An N atom (in C6H19N3Sb; bonded to H, 2 C and Sb) of reacted Sb(NMe2)3 (turned into C6H19N3Sb (with H from the slab, on O)) on α-cristobalite SiO₂(101) slab with single (Q3) silanols at a coverage of 4.9 nm⁻² (at a coverage of 0.61/nm²) was studied in r²SCAN ΔSCF on r²SCAN+rVV10 geometries (remark: its lab check passed, but had no case like this; other products may be lower; less sure, as electrons probably drifted into a level that the hole pulls down), where its N 1s binding energy (referenced to the vacuum level of the adsorbate-free surface, calibrated to one measured line) equals 405.82 eV.

Within HSE06//r²SCAN+rVV10, 4H-SiC(0001), with one H on each top Si atom, after adsorbing 6.1 H per nm² (0.98 nm² surface cell) (remark: a rebuilt layer, which a real surface needn't reach; on the hexagonally stacked one of this polytype's two terraces; r2SCAN+rVV10 missed its lab check on level shifts) is found to have a modification-induced vacuum level shift, measured against the potential deep inside the slab of -0.24 eV.

Within HSE06 on r²SCAN geometries, a Zn atom (bonded to 4 O; 2.50 Å from the defect) at an O vacancy holding one H (charge -1; as H on metal; the missing O was bonded to 1 In and 2 Ga; nearest metals Ga at 1.4 Å, In at 1.9 Å, Ga at 2.1 Å, In at 3.4 Å and Ga at 3.5 Å) in a-InGaZnO (In:Ga:Zn = 1:4:1) (remark: such values missed their lab check; a learned potential made the glass; metals trap two of the electrons, and in HSE06 such forms are almost never as stable as charge +1) is found to have a nuclear quadrupole coupling constant C_Q of ⁶⁷Zn of -27.7 MHz.

Zr on the Dy site in C-type Dy₂O₃ (Wyckoff 8a site, 6-fold coordinated by O, mean neighbour distance 2.28 Å) was studied in DFT (r2SCAN), where its number of unpaired spins in the +1 charge state (4f electrons not counted) equals 0.0 and its number of unpaired spins in the 0 charge state (4f electrons not counted) equals 1.

The etch step (*Si)3SiH + H2O(g) + NH3(g) → (*Si)3Si(OH) + H2(g) + NH3(g) (H2O replacing H, with NH3 as the proton's relay) on (111) surface of silicon with one H atop every top-layer Si atom (1.15 nm² surface cell) was studied in ωB97M-V//r²SCAN+rVV10 with a CCSD(T) cluster correction (remark: not checked against measurements), where its joint adsorption energy of both molecules prior to reaction, with negative values for bound states equals -0.52 eV, its energy of reaction between the separated reactants and the separated products equals -0.53 eV, its reaction energy from the separated reactants to the adsorbed products, before desorption equals -0.76 eV and its total desorption energy of both volatile products equals 0.24 eV.

An O atom (bonded to 1 In and 2 Ga; 3.19 Å from the defect) at an O vacancy (charge +2; the missing O was bonded to 1 In, 2 Ga and 1 Zn; nearest metals Ga at 2.2 Å, Ga at 2.2 Å, In at 2.3 Å, Zn at 2.7 Å and In at 3.3 Å) in am-InGaZnO₄ was studied in LAK on r²SCAN geometries (remark: such values missed their lab check; a learned potential made the glass), where its ¹⁷O QCC (C_Q) equals 4.73 MHz.

dissociation of adsorbed cyclo[CCH(O)CH₂CH₂CCHCH₂CH₂] into cyclo[CCH(O)CH₂CH₂CCHCH₂CH]* and H* on Ru(0001) was studied in harmonic transition-state theory on RPBE//rev-vdW-DF2, where its log10(k_1/s⁻¹), forward step, T = 200 °C equals 10.3, its log10(k_1/s⁻¹), forward step, T = 300 °C equals 10.8, its log10(k_1/s⁻¹), forward step, T = 400 °C equals 11.2 and its log10 of the backward rate constant in site⁻¹ s⁻¹ at 300 °C and unit coverages equals 7.6.

Within hybrid DFT (HSE06), N on Si's site near the interface of Al2O3 on Si(001) (3.5 Å into the Si from interface 1, the upper (001) face of Si against Al2O3) (remark: one site in one model; this method missed its lab check) is found to have a 0/-1 CTL with respect to the VBM of Si of 0.82 eV.